## CrNi2Pt (P4/mmm)
r2SCAN meta-GGA results
magnetisation μ_0M: 0.52 T
P(E_F): 85 %

## Mg3ZrFe8 (R3m)
r2SCAN meta-GGA results
magnetisation μ_0M: 1.21 T
P(E_F): -55 %

## Fe8Co2Ni (C2/m)
r2SCAN meta-GGA results
magnetisation μ_0M: 2.44 T
P(E_F): -44 %

## Ni6Co2W (C2/m)
r2SCAN meta-GGA results
magnetisation μ_0M: 0.58 T
P(E_F): -42 %

## Rb2TcO4 (Pnma)
r2SCAN meta-GGA results
magnetisation μ_0M: 0.083 T

## Co(IO3)2 (P21)
r2SCAN meta-GGA results
magnetisation μ_0M: 0.26 T

## V2EuCaO6 (Pmn21)
r²SCAN+U results
magnetisation μ_0M: 0.69 T
P(E_F): 81 %

## V2MnTe4 (Fd-3m)
r²SCAN+rVV10 results
magnetisation μ_0M: 0.56 T
P(E_F): 100 %

## C14 Laves phase Co2Nb
r2SCAN meta-GGA results
magnetisation μ_0M: 1.13 T
P(E_F): -45 %

## Pa4CoO10 (I4/m)
r²SCAN+U results
magnetisation μ_0M: 0.060 T
P(E_F): -99 %

## Pu3YNa4S8 (R-3m)
r2SCAN meta-GGA results
magnetisation μ_0M: 0.46 T

## U3InLi3Se8 (R-3m)
r2SCAN meta-GGA results
magnetisation μ_0M: 0.24 T
P(E_F): 92 %

## GaMnNbC (P-3m1)
r2SCAN meta-GGA results
magnetisation μ_0M: 0.55 T
P(E_F): -33 %

## VCrMn2Se6 (R3)
r2SCAN meta-GGA results
magnetisation μ_0M: 0.74 T
P(E_F): 100 %

## VWCo6 (P-6m2)
r2SCAN meta-GGA results
magnetisation μ_0M: 0.38 T
P(E_F): -46 %

## UPa3Li3Se8 (R-3m)
r2SCAN meta-GGA results
magnetisation μ_0M: 0.24 T
P(E_F): 100 %

## MnCu2NaBr6 (C2/c)
r²SCAN+U+rVV10 results
magnetisation μ_0M: 0.18 T
P(E_F): 100 %

## Pd3Pt12Zn (P4/mmm)
r2SCAN meta-GGA results
magnetisation μ_0M: 0.081 T
P(E_F): -15 %

## Cr8MgCu3Se16 (R3m)
r2SCAN meta-GGA results
magnetisation μ_0M: 0.44 T
P(E_F): 61 %

## Cu4BrCl5 (Pmmn)
r²SCAN+U results
magnetisation μ_0M: 0.11 T

## PuPb2NaBr8 (P-1)
r²SCAN+rVV10 results
magnetisation μ_0M: 0.14 T

## CsTcF6 (R-3m)
r2SCAN meta-GGA results
magnetisation μ_0M: 0.16 T

## CrCa2F6 (P21/c)
r²SCAN+U results
magnetisation μ_0M: 0.32 T

## Mn7Cr2Zr3 (R-3m)
r2SCAN meta-GGA results
magnetisation μ_0M: 0.40 T
P(E_F): 7 %

## FeMo3B3 (Cmcm)
r2SCAN meta-GGA results
magnetisation μ_0M: 0.27 T
P(E_F): -15 %

## MnMg14CuO16 (Pmmm)
r²SCAN+U results
magnetisation μ_0M: 0.16 T
P(E_F): 100 %

## FeCoAs (F-43m)
r2SCAN meta-GGA results
magnetisation μ_0M: 1.13 T
P(E_F): 100 %

## TiYAs (P4/nmm)
r2SCAN meta-GGA results
magnetisation μ_0M: 0.12 T
P(E_F): -8 %

## Mn3O2F4 (P-1)
r²SCAN+U results
magnetisation μ_0M: 1.45 T

## VCsPS5 (P-1)
r²SCAN+rVV10 results
magnetisation μ_0M: 0.057 T

## U2HgI6 (P-31m)
r²SCAN+rVV10 results
magnetisation μ_0M: 0.16 T

## Cu4Pd5Fe (P4/mmm)
r2SCAN meta-GGA results
magnetisation μ_0M: 0.35 T
P(E_F): -38 %